Computed values

## K2TlInO4 [P2/m], Sn substituting for In, 1 in 4
r2SCAN results
substitution energy: 0.4 eV

## rock-salt SnSe [Fm-3m], Co substituting for Sn, 1 in 16
SCAN+rVV10 results
remark: doubtful: it includes the strain energy of another functional's geometry
substitution energy: 0.7 eV

## CdCl3FRb2 [Immm, no. 71], substitutional barium on the rubidium site, 1 of 10 replaced
vdW-DF3-opt2 results
remark: doubtful: it includes the strain energy of another functional's geometry
substitution energy: -1.1 eV

## BaGe2Rh3 [P6/mmm, no. 191], substitutional yttrium on the barium site, 1 of 6 replaced
r2SCAN results
substitution energy: -0.6 eV

## orthorhombic ditungsten carbide, substitutional chromium on the tungsten site, 1 of 16 replaced
r2SCAN+rVV10 results
substitution energy: 0.2 eV

## red lead (Pb3O4), substitutional arsenic on the oxygen site (site 2 of 2), 1 of 16 replaced
HSE06 results
remark: doubtful: it includes the strain energy of another functional's geometry
substitution energy: 4.0 eV

## Al3As6BIn2 [Cm, no. 8], substitutional silicon on the indium site (site 2 of 2), 1 of 6 replaced
PBEsol results
substitution energy: 0.6 eV

## In2IrMg4Ni [P-6m2, no. 187], substitutional cadmium on the magnesium site (next to 3 In, 3 Ir, 4 Mg and 1 Ni), 1 of 16 replaced
PBEsol results
substitution energy: 0.2 eV

## BiY5Zn2 [I4/mcm, no. 140], substitutional lithium on the zinc site, 1 of 8 replaced
PBEsol results
substitution energy: 1.3 eV

## Ba2O6SnZr [Fm-3m, no. 225], substitutional phosphorus on the oxygen site, 1 of 24 replaced
r2SCAN results
substitution energy: 8.0 eV

## AlB2-type uranium diboride, substitutional lanthanum on the uranium site, 1 of 12 replaced
r2SCAN-L results
remark: doubtful: it includes the strain energy of another functional's geometry
substitution energy: 1.8 eV

## CuSiO3 [Pmma], Mg substituting for Si, 1 in 8
SCAN+rVV10 results
remark: not the ground state; doubtful: it includes the strain energy of another functional's geometry
substitution energy: 3.7 eV

## Ge2IrNiSi2 [R-3m, no. 166], substitutional aluminum on the germanium site, 1 of 8 replaced
r2SCAN results
substitution energy: -1.1 eV

## černýite (copper cadmium tin sulfide), substitutional tellurium on the copper site, 1 of 8 replaced
MACE-MPA-0 (machine-learned potential) results
substitution energy: 2.0 eV

## PbZrO3 [Pbam], Ge substituting for Pb (8-fold site), 1 in 8
SevenNet-0+D3(BJ) (machine-learned potential) results
substitution energy: 0.2 eV

## BLaMn2Si2 [P4/mmm, no. 123], substitutional aluminum on the silicon site, 1 of 8 replaced
HSE06 results
remark: doubtful: it includes the strain energy of another functional's geometry
substitution energy: 0.1 eV

## BaIn9Rh2 [P6/mmm, no. 191], substitutional germanium on the indium site (10-fold site), 1 of 18 replaced
HSE06 results
substitution energy: 0.7 eV

## ordered Si0.5Ge0.5 [P-4m2, no. 115], substitutional antimony on the germanium site (next to 4 Si), 1 of 32 replaced
optB88-vdW results
remark: doubtful: it includes the strain energy of another functional's geometry
substitution energy: 1.1 eV

## Mg5SrY4 [P4/mmm, no. 123], substitutional lutetium on the yttrium site (next to 8 Mg and 6 Y), 1 of 16 replaced
PET-MAD-S 1.6 (machine-learned potential) results
substitution energy: 0.1 eV

## BaCaIr2N2 [P-4m2, no. 115], substitutional sodium on the calcium site, 1 of 4 replaced
r2SCAN+D3(BJ)-ATM+SOC results
remark: doubtful: it includes the strain energy of another functional's geometry
substitution energy: 2.4 eV

## body-centered cubic vanadium, substitutional molybdenum, 1 of 32 replaced
SevenNet-0 (machine-learned potential) results
substitution energy: -0.4 eV

## scandium thiophosphate (ScPS4), substitutional titanium on the scandium site in a sheet, 1 of 6 replaced
PBEsol results
substitution energy: 1.7 eV

## InAl2 [P-3m1], Cd substituting for Al, 1 in 18
PBEsol results
substitution energy: 0.0 eV

## NiAs-type aluminum arsenide [P6_3/mmc, no. 194], substitutional selenium on the aluminum site, 1 of 18 replaced
PET-OMAD-S (machine-learned potential) results
substitution energy: 1.4 eV

## scheelite-type SrMoO4 [I41/a], Ir substituting for Sr, 1 in 4
MS0 results
remark: doubtful: it includes the strain energy of another functional's geometry
substitution energy: 10.1 eV

## MgPtPdAu [Pmmm], Cd substituting for Mg, 1 in 8
r2SCAN+rVV10 results
substitution energy: 1.0 eV

## Mg6Sn2Sr [P4/mmm, no. 123], substitutional antimony on the tin site, 1 of 8 replaced
r2SCAN+SOC results
remark: doubtful: it includes the strain energy of another functional's geometry
substitution energy: -0.4 eV

## Cu11NiPt4 [Fmmm, no. 69], substitutional magnesium on the copper site (site 5 of 5), 1 of 22 replaced
SevenNet-0 (machine-learned potential) results
substitution energy: -1.0 eV

## Cu2HgSnTe4 [I-42m], B substituting for Cu, 1 in 8
LDA results
remark: doubtful: it includes the strain energy of another functional's geometry
substitution energy: 2.7 eV

## Al3Cu3NbTa [P4mm, no. 99], substitutional cobalt on the copper site (next to 2 Al, 6 Cu, 2 Nb and 2 Ta), 1 of 12 replaced
WC results
remark: doubtful: it includes the strain energy of another functional's geometry
substitution energy: -0.3 eV

## In [I4/mmm], Nb substituting for In, 1 in 32
r2SCAN+D3(BJ)-ATM results
remark: doubtful
substitution energy: 1.0 eV

## GeVZr [I4/mmm, no. 139], substitutional titanium on the vanadium site, 1 of 10 replaced
vdW-DF2 results
remark: doubtful: it includes the strain energy of another functional's geometry
substitution energy: -0.3 eV